First-principles data

## clean (100)-oriented TiN surface, N atom (bonded to 3 C, and to Ti of the surface) of intact adsorbed NMe3, θ = 0.86 nm⁻²
r2SCAN ΔSCF on r2SCAN+rVV10 geometries results
remark: not checked against measurements; the hole is probably overscreened in this small cell
core-level N 1s binding-energy shift (relative to N bonded to 3 C in gaseous NMe3, after adding the adsorbate-free surface's work function): -0.57 eV
final-state (screening) part of the N 1s shift (relative to N bonded to 3 C in gaseous NMe3, after adding the adsorbate-free surface's work function): -2.14 eV

## aqueous cleavage of the Ti-N bond of Ti(NH2)3-NHTi(NH2)3 (a cluster model of a nitrogen-rich nitride of Ti) by HO2⁻ (keeping its O-O bond), adduct-free direct pathway, 1 M etchant, 3 added explicit waters
ωB97M-V/SMD//B3LYP-D4 results
remark: this method missed its lab check; the metal has fewer neighbors than in many solids, so may react far more easily than its film; the metal may hold too few waters; ωB97M-V's barriers on metals are below measured ones; forms with a further bridge, which can be much lower, were left out
Gibbs free energy of activation ΔG‡ at 25 °C for the greatest climb from the reactants or any previously reached minimum: 28.6 kJ mol⁻¹
log10 of the Eyring rate constant per bond (s⁻¹) at 25 °C and 1 M etchant: 7.8

## alpha-quartz O2Si (P3221), Sc_Si, total magnetic moment 1 μB for q = 0 and 0 μB for q = -1
r²SCAN results
remark: such values missed their lab check
emission FWHM at 0 K for electron capture in charge state 0: 0.54 eV

## reaction Ru(C2H5)Cp(CO)2* → Ru(C2H5)Cp(CO)* + CO* on Ru(10-15)
RPBE//rev-vdW-DF2 results
ETS − EIS, with the adsorbed reactant as initial state: 0.01 eV
transition-state energy referenced to the vapour-phase reactant: -0.68 eV

## inward diffusion of C at the Mo(110) surface, 1.8 C atoms/nm², from its most stable site on the surface to that up to 2.15 Å deep
rev-vdW-DF2 results
overall barrier height excluding zero-point energy: 1.63 eV
zero-point energy correction to the barrier: -0.01 eV
preexponential factor A at 300 °C: 4.3e+12 s⁻¹

## Si(001)-(2×1):Cl surface, band of the Ge-Cl stretch of Cl bonded to Ge (one mode per cell) at the reacting site before the step H(g) + Cl* → HCl(g) (at a surface Ge atom next to Ge), 2.4 nm² supercell
r2SCAN+rVV10 results
ω_harm: 405 1/cm

## am-Ga2O3, O atom (bonded to 3 Ga; 2.65 Å from the defect) at an O vacancy holding one H (charge -1; as H on metal; the missing O was bonded to 3 Ga; nearest metals Ga at 1.3 Å, Ga at 1.8 Å, Ga at 2.5 Å, Ga at 3.0 Å and Ga at 3.1 Å)
LAK on r2SCAN geometries results
remark: such values missed their lab check; a learned potential made the glass; metals trap two of the electrons, and in HSE06 such forms are almost never as stable as charge +1
C_Q (e²qQ/h) of ¹⁷O: 4.68 MHz

## H diffusion into the Ni/Si-terminated NiSi(010) surface, axes b < a < c, 1.7 H atoms/nm², from its most stable site on the surface to that up to 2.15 Å deep, no tunneling
BEEF-vdW + harmonic transition-state theory on rescaled rev-vdW-DF2 geometries and vibrations results
remark: not checked against measurements
common logarithm of the first-order rate constant (s⁻¹) at 200 °C: -2.0
common logarithm of the first-order rate constant (s⁻¹) at 300 °C: 0.6
common logarithm of the first-order rate constant (s⁻¹) at 400 °C: 2.4

## Al0.25Ga0.75As coherently strained to GaAs(001), at interface 1
TASK results
remark: the alloy is an ordered stand-in; the same calculation in HSE06 missed its lab check
valence band offset (VBM of GaAs less that of Al0.25Ga0.75As): 0.16 eV

## gas-phase release of a singly charged chlorine cation from CoClBr⁺ to form CoBr
ωB97M-V//ωB97X-D3(BJ) results
remark: not checked against measurements
reaction energy for dissociation at 0 K: 6.47 eV

## SiH2I2* dissociation into SiHI2* and H* on the Si-terminated C49-TiSi2(021) surface (a < c < b)
r2SCAN+rVV10//rev-vdW-DF2 results
remark: the same calculation in rev-vdW-DF2 missed its lab check; it probably has a faster way to split; the saddle is mainly another motion than the bond's breaking; further bonds break past the saddle
ETS − EIS, with the adsorbed reactant as initial state: 0.19 eV
transition-state energy referenced to the vapour-phase reactant: -0.29 eV

## surface step CCHCHCCHO* + O* → CCHCHCCO* + OH* on the (211) face of rhodium
optB88-vdW//rev-vdW-DF2 results
remark: the same calculation in rev-vdW-DF2 missed its lab check
reaction barrier referenced to the separately adsorbed reactants: 1.53 eV

## gaseous pyridine⁺, doublet, cation of: pyridine
ωB97X-D3(BJ) results
least positive Hirshfeld (stockholder) charge carried by any one CH group: 0.13 e
most positive stockholder (Hirshfeld) charge on a single CH moiety: 0.25 e
Hirshfeld partial charge on nitrogen: 0.10 e
lowest Hirshfeld group spin population ρs(CH): -0.02
highest Hirshfeld spin population on one CH group: 0.08
Hirshfeld atomic spin population of nitrogen: 0.71

## surface reaction CH3C(ads) → CH3(ads) + C(ads) on Ru/Si-terminated, CsCl-structured RuSi(110)
harmonic transition-state theory on r2SCAN+rVV10//rev-vdW-DF2 results
remark: the same calculation in rev-vdW-DF2 missed its lab check on barriers
log10 kf(200 °C) in s⁻¹: -5.8
log10 kf(300 °C) in s⁻¹: -2.5
log10 kf(400 °C) in s⁻¹: -0.2
log10 of the reverse rate coefficient in s⁻¹ per surface site at 300 °C, for unit coverages of the reacting species: 3.6

## gas-phase dissociation Ru(Me-amd)⁺ → Ru + Me-amd⁺ (rearranged), Me-amd: N,N'-dimethylacetamidinato
ωB97M-V//ωB97X-D3(BJ) results
remark: not checked against measurements; an atom's spin-orbit lowering may be too small
reaction energy for dissociation at 0 K: 5.40 eV

## an O vacancy in amorphous Ga-Zn oxide (Ga:Zn = 1:2), mean over sites
r²SCAN results
remark: a learned potential made the glass; not checked against measurements; the RPA puts such levels lower in energy
(+2/0) charge transition level below the CBM: 0.00 eV
thermodynamic transition level ε(+2/0) measured downwards from the CBM, after any downhill hop in each charge state: -0.09 eV
+2/0 transition level below the conduction band, with both charges kept at one site: 0.16 eV